DFT results

[HSE06+D3(BJ)] HfSn2S2Se4 in P3m1, N substituting for S (next to 3 Hf), 1 in 8 (remark: doubtful: a missing or small moment may come from starting with too little spin, or none): calculated largest Eg near the Fermi energy = 1.174 eV, M_tot per cell = 0.000 Bohr magnetons, maximum spin magnetic moment on a single atom = 0.000 Bohr magnetons
[EAM (force field)] PdNi4Cu4 in I4/mmm: average volume per atom = 11.8 Å³/atom